Computed values

According to G0W0@ωB97X-D3(BJ)//ωB97X-D3(BJ), gaseous SiF(OEt) (name: ethoxofluorosilicon) (remark: not checked against measurements) has a vertical ionization energy from occupied level 12 (counted from the HOMO, degenerate levels as one) of 21.2 eV, a vertical ionization energy from occupied level 13 (counted from the HOMO, degenerate levels as one) of 24.7 eV, a vertical ionization energy from occupied level 14 (counted from the HOMO, degenerate levels as one) of 31.5 eV and a vertical ionization energy from occupied level 15 (counted from the HOMO, degenerate levels as one) of 36.7 eV.
At the G0W0@ωB97X-D3(BJ)//ωB97X-D3(BJ) level, gaseous norbornadiene (name: bicyclo[2.2.1]hepta-2,5-diene) (remark: not checked against measurements) shows a vertical ionization energy from occupied level 12 (counted from the HOMO, degenerate levels as one) of 22.4 eV, a vertical ionization energy from occupied level 13 (counted from the HOMO, degenerate levels as one) of 23.6 eV and a vertical ionization energy from occupied level 14 (counted from the HOMO, degenerate levels as one) of 27.4 eV.
At the G0W0@ωB97X-D3(BJ)//ωB97X-D3(BJ) level, gaseous nPrCHO (name: butanal) (remark: not checked against measurements) shows a vertical ionization energy from occupied level 12 (counted from the HOMO, degenerate levels as one) of 20.7 eV, a vertical ionization energy from occupied level 13 (counted from the HOMO, degenerate levels as one) of 23.4 eV, a vertical ionization energy from occupied level 14 (counted from the HOMO, degenerate levels as one) of 25.6 eV and a vertical ionization energy from occupied level 15 (counted from the HOMO, degenerate levels as one) of 32.3 eV.